gas-phase formation of Sc(SiH3)Br2 and HBr from ScBr3 and SiH4 by silylation | ωB97X-D3(BJ) | Sc-Si distance (new bond in the first product): 2.67 Å | Sc-Si Mayer bond order (new bond in the first product): 0.94 | Hirshfeld charge on the Sc in the first product: 0.58 e | H-Br distance (new bond in the second product): 1.42 Å | H-Br Mayer bond order (new bond in the second product): 0.99